Crystal  Space group  Case  Theory  Remark  Result
aqueous cleavage of the Si-O bond of Si-OH at a corner of the cube Si8O12, whose other corners bear H (a cluster model of SiO2) by HF  -  associative pathway, 3 additional explicit waters, etchant concentration 1 mol/L  ωB97M-V/SMD//B3LYP-D4  this method missed its lab check; the change with temperature is unreliable  largest free energy barrier at 80 °C measured from the reactants or any preceding minimum 72.1 kJ/mol; decadic logarithm of the Eyring–Polanyi rate per bond in s⁻¹ at 80 °C with etchant at 1 mol dm⁻³ 2.2
HfSSe/GaSe van der Waals bilayer in AbbA AcB stacking, upper HfSSe layer with S facing GaSe, Se facing vacuum and Hf in between  -  registry given bottom first, anions in caps, strained to a shared lattice constant a  rev-vdW-DF2  not checked against measurements; sensitive to the choice of valence shells  total energy relative to the AbbA BaC-stacked bilayer 57.41 meV per unit cell; interlayer spacing d (between the facing atomic planes) 3.662 angstrom
amorphous In-Ga oxide (In:Ga = 1:5)  -  Ga atom (neighbours O at 1.79, 1.85 and 2.00 Å; H at 1.52 Å; nearest metal Ga at 3.18 Å; 1.52 Å from the defect) at an O vacancy holding one H (charge -1; as H on metal; the missing O was bonded to 1 In and 2 Ga; nearest metals Ga at 1.8 Å, In at 2.1 Å, Ga at 2.1 Å, Ga at 3.4 Å and Ga at 3.6 Å)  HSE06 ΔSCF on r2SCAN geometries  not checked against measurements; a learned potential made the glass; metals trap two of the electrons, and in HSE06 such forms are almost never as stable as charge +1; without the cell's charged background, about 0.2 eV higher per unit of positive charge  ΔE_B(Ga 2p) with respect to the pristine-film Ga average -1.06 eV
aqueous-phase [Au(C2H3O2)2]−  -  linear, singlet, ligand bound by 2 carboxyl O; ligand, in any protonation state: acetate  ωB97M-V/SMD//B3LYP-D4 with no outer waters  -  WBI(Au–O_carboxyl) 0.35
C1 W1  P-6m2  randomly distributed Ta_W substitutional defects, c = 2.9/100 per lattice site, or 6% relative to W sites only  DFT-PBEsol  -  atomic RMSD from ideal lattice sites 0.01 angstrom; largest principal lattice strain in any cell vs. the perfect crystal at the same volume (±2 points) 0.0 %
CF on OH/H-terminated Si(100)-(2×1), one of each per dimer, with the OH groups all on one side of the dimer row  -  non-dissociative adsorption, θ = 0.85 nm⁻²  HSE06-D3//r2SCAN+rVV10  not checked against measurements; the surface is metastable, as it has a lower form; at best metastable, as a reacted form is lower in r2SCAN+rVV10  adsorption energy (negative if bound) -0.71 eV
4H-SiC  P63mc  C on Si's site next to Ga on Si's site, 4H polytype, charge 0, Cs symmetry, local vibrational mode: the 2nd highest of 3, in a phonon gap  DFT-r2SCAN  -  E_kin(atom)/E_kin(mode) for C at 1.68 Å from the defect's C (higher ratio of 2 such atoms) 0.30; fraction of the mode's kinetic energy on a C atom 1.68 Å from the defect C (smaller fraction of 2 such atoms) 0.29; fraction of the mode's kinetic energy localized on the defect's C atom 0.14
alpha-Al2O3  R-3c  La on Al's site next to Y on Al's site, charge +2, spin 1, about C1 symmetry, nucleus: La with 10 O at 2.14 to 2.97 Å, part of the defect, 4.21 Å from the atom with the most spin  DFT-HSE06  -  local spin population from Voronoi analysis 0.047 electrons; integrated s spin density inside the atomic PAW sphere 0.005 electrons; atomic p spin population ρ_p (PAW sphere) 0.028 electrons; N_d↑ − N_d↓ in the atom's PAW sphere 0.014 electrons; f-electron spin density integrated over the atomic PAW sphere 0.005 electrons
amorphous ZrO2 on amorphous Al2O3  -  Zr atom (bonded to 1 H at 1.97 Å and 6 O at 2.04 to 2.25 Å; bonded to the added H; 2.9 Å into the amorphous ZrO2 from the interface) at interstitial H (charge -1; 2.0 Å into the amorphous ZrO2 from the interface) in a stack  HSE06 ΔSCF  atoms' shifts narrowly missed their lab check; one small model of the interface  E_B − ⟨E_B⟩ for Zr 3d (average taken inside the amorphous ZrO2 without the defect) -0.54 eV
pristine (0001) facet of β-phase Si3N4  -  C atom (in C2F2; bonded to C and F, and to Si of the surface) of reacted hexafluorobutadiene (split into C2F3 (on N and Si), C2F2 (on N and Si) and F (on Si)), adsorption density 0.67 nm⁻²  PBEsol ΔSCF on r2SCAN+rVV10 geometries  its lab check passed, but had no case like this; the surface is metastable, as it has a lower form; other products may be lower  C 1s core ionization energy (relative to the vacuum level of the surface with no adsorbate, calibrated using one experimental peak) 291.44 eV
O interstitial in a TiN(001)/monoclinic HfO2(010)/TiN(001) stack containing 3.7 additional O per nm²  -  inside the monoclinic HfO2 film, 6.9 Å off the outer plane of electrode atoms at interface no. 1, 9.4×10¹³ defects per square centimeter  DFT-HSE06  one site in one model; the defect moves or rebonds away from this site  defect charge state q at the Fermi level of the electrode -2 e; number of electrons transferred from the defect to the electrode (Bader) -0.83; shortest bond length of the O atom, to Hf 2.010 angstrom; Bader partial charge of O -1.33 e
a-Si2N2O with 1.7 NH2/nm², 3.4 OH/nm² and 3.4 NH/nm²  -  surface N atom (bonded to 2 H and 2 Si; donating an H bond to Br, donating an H bond to N; 2.1 Å below the adsorbate-free surface's top heavy atom) beside reacted HBr (split into Br (with no bond to the surface) and H (on N)), adsorption density 0.85 nm⁻²  HSE06 ΔSCF on r2SCAN+rVV10 geometries  its lab check passed, but had no case like this; one small patch, and a learned potential made the glass; the surface is metastable, as it has a lower form; other products may be lower  N 1s core ionization energy (relative to the vacuum level of the surface with no adsorbate, calibrated using one experimental peak) 404.29 eV; N 1s relative binding energy (substrate line set to zero) 2.02 eV
TiAl3  I4/mmm  Cr migration by the vacancy mechanism, starting from Cr on Al's site and a vacancy of Al, whose lowest pair has Cr moved to Ti's site, rich limits set by the pure elements or spontaneous vacancies, ignoring other compounds  RPBE on r2SCAN geometries  the same calculation in r2SCAN missed its lab check; an upper bound; diffusion in real samples may be far faster  Ti-rich activation energy for diffusion via equilibrium vacancies 2.48 eV; Al-rich activation energy for diffusion via equilibrium vacancies 3.00 eV
tetragonal HfO2  -  Li-on-Hf substitution  DD-RSH-CAM  -  nearest-neighbour Li–O distance, charge state +2 2.01 angstrom; magnitude of the Li displacement from its lattice site for defect charge +2 0.44 angstrom; nearest-neighbour Li–O distance, charge state +1 1.98 angstrom; magnitude of the Li displacement from its lattice site for defect charge +1 0.50 angstrom; nearest-neighbour Li–O distance, charge state -1 1.97 angstrom; magnitude of the Li displacement from its lattice site for defect charge -1 0.35 angstrom
amorphous SiBCN with 8% H and one added Ni atom  -  mean of per-cell minimum-energy sites  DFT-r2SCAN  not checked against measurements; the glass is a bond-switching model; the guest binds to a flaw of the glass in some cells  (0/−1) defect level above the top of the valence band 1.97 eV
the reaction SiI3OH* → SiI3* + OH* on Si-terminated hexagonal MoSi2(10-11)  -  -  RPBE//rev-vdW-DF2  the surface itself rearranges  E_TS − E(gas-phase reactant) 1.53 eV
amorphous In-Zn oxide (In:Zn = 2:1)  -  O atom (neighbours Zn at 2.04 Å (which has 5 O), In at 2.08 Å (5 O), In at 2.14 Å (6 O), Zn at 2.22 Å (5 O)), defect-free, quenched sample 1, 1 eV broadening, energy scale calibrated to ZnO's measured peak  r2SCAN with a full core hole  such values missed their lab check; a learned potential made the glass  O K-edge absorption threshold (taken at a cross-section of 0.25 Mb) 531.28 eV; center of mass of the O K-edge XAS spectrum between 528 and 548 eV 538.43 eV; 1st peak energy in O K-XANES (of 5 peaks) 532.6 eV; energy position of oxygen K-edge XANES peak 2 of 5 534.5 eV; oxygen K-edge NEXAFS peak position (3rd peak out of 5) 539.2 eV; O K-edge NEXAFS peak position (4th of 5) 541.7 eV
C  Fd-3m  cleavage through a sheet of interstitial Li in the (111) plane, 4.56 Li per nm² or 1 per 4 primitive cells of the plane, neutral cell, cut between atomic planes 1.54 Å apart  DFT-r2SCAN  -  unrelaxed E_sep (opening δ = 0.25 Å) 0.723 J m-2; unrelaxed E_sep (opening δ = 0.45 Å) 1.641 J m-2; unrelaxed E_sep (opening δ = 0.53 Å) 2.104 J m-2; unrelaxed E_sep (opening δ = 0.65 Å) 2.795 J m-2; unrelaxed E_sep (opening δ = 0.9 Å) 4.095 J m-2; unrelaxed E_sep (opening δ = 1.4 Å) 5.381 J m-2
the gas-phase dissociative electron attachment e⁻ + NiH(dmamp) → Ni(dmamp)⁻ + H  -  dmamp: 1-dimethylamino-2-methyl-2-propoxo  B2GP-PLYP-D3(BJ)//ωB97X-D3(BJ)  not checked against measurements; a ground state's spin is unsure; an electronic state is unsure  0 K thermochemical threshold energy 2.88 eV
zinc-blende GaP  F-43m  H interstitial paired with a Si-on-Ga substitution, charge +1, spin 1/2, about C3v symmetry, nucleus: Ga with 4 P at 2.34 to 2.35 Å, 2.34 Å from the atom with the most spin, mean of 3 alike  PBEsol on HSE06 geometries  this charge is never the stable one  local spin population from Voronoi analysis 0.006 electrons
otherwise clean (110)-oriented InP surface  -  reaction H* + H* → H2(g) (recombinative desorption) at two bonded surface atoms (In-H and P-H), in-plane supercell area 1.47 nm²  transition-state theory on ωB97M-V//r2SCAN+rVV10  r2SCAN+rVV10 missed its lab check on barriers; a higher saddle may lie on the way  log₁₀ of the first-order rate constant for barrier crossing at 400 °C, in s⁻¹ -1.0; log₁₀ of the first-order rate constant for barrier crossing at 550 °C, in s⁻¹ 1.6; log₁₀ of the first-order rate constant for barrier crossing at 700 °C, in s⁻¹ 3.4
ceria (CeO2)  Fm-3m  interstitial Au  DFT-HSE06  a lower state may be missing; spin-orbit coupling matters here, and is left out; less sure for a partly filled d or f shell; r2SCAN misplaces the host's 4f levels; the host's gap may be too narrow; this method missed its lab check  (+3/+1) defect level above the top of the valence band 1.89 eV; (+3/+1) defect level below the bottom of the conduction band 1.74 eV; (+1/0) defect level above the top of the valence band 2.97 eV; (+1/0) defect level below the bottom of the conduction band 0.65 eV
a-In2O3  -  O atom (bonded to 4 In; 2.85 Å from the defect) at interstitial H (charge -1; as a hydroxyl; nearest metals In at 2.6 Å, In at 2.7 Å, In at 2.7 Å, In at 2.7 Å and In at 2.9 Å)  HSE06 on r2SCAN geometries  such values missed their lab check; a learned potential made the glass; it may ionize in a larger cell; metals trap two of the electrons, and in HSE06 such forms are almost never as stable as charge +1  ¹⁷O QCC (C_Q) 1.36 MHz
gaseous Ru(dmae)2  -  name: bis(2-dimethylaminoethoxo)ruthenium  G0W0@ωB97X-D3(BJ)//ωB97X-D3(BJ)  not checked against measurements; a ground state's spin is unsure  vertical ionization energy from occupied level 19 (counted from the HOMO, degenerate levels as one) 13.2 eV; vertical ionization energy from occupied level 20 (counted from the HOMO, degenerate levels as one) 13.3 eV; vertical ionization energy from occupied level 21 (counted from the HOMO, degenerate levels as one) 13.4 eV; vertical ionization energy from occupied level 22 (counted from the HOMO, degenerate levels as one) 13.4 eV; vertical ionization energy from occupied level 23 (counted from the HOMO, degenerate levels as one) 14.1 eV; vertical ionization energy from occupied level 24 (counted from the HOMO, degenerate levels as one) 14.4 eV